AcCdAsSe in #59 | r2SCAN+rVV10 | calculated Eg (direct) 0.63 eV